## trigonal AlTa₃Co₈ in P3m1
MACE-MPA-0 (machine-learned potential) results
bulk modulus: 213 GPa

## tetragonal Nb₈Ni₂AlSi in P422
PET-OMat-S (machine-learned potential) results
bulk modulus: 176 GPa

## Ge5Si in P-3m1
GGA-PBEsol results
bulk modulus: 73 GPa

## L12 LuAl₃
GGA-PBE results
bulk modulus: 80 GPa

## wurtzite InSb in P63mc, started as wurtzite
PBE+D4 results
bulk modulus: 42 GPa
observed: InSb (zincblende, F-43m): bulk modulus 45.6 GPa (ultrasonic)

## tetragonal Zn₂Mn₂AsSb in P4mm
PET-OMat-S (machine-learned potential) results
bulk modulus: 17 GPa

## wurtzite gallium monoarsenide
GGA-PBE results
bulk modulus: 61 GPa
observed: GaAs (zincblende, F-43m): bulk modulus 75.5 GPa (300 K)

## tetragonal Sr₂HfNbO₆ in P4/mmm
SevenNet-0 (machine-learned potential) results
bulk modulus: 161 GPa

## tetragonal NaLaAsI in P4/mmm
GGA-PBE results
bulk modulus: 38 GPa

## cubic MgAg₂ in Fd3̄m
GGA-PBEsol results
bulk modulus: 85 GPa

## MgZnSn2O6 in R3
MACE-MPA-0+D3(BJ) (machine-learned potential) results
bulk modulus: 159 GPa

## LiCu2Zn in P4/mmm
GGA-PBE results
bulk modulus: 83 GPa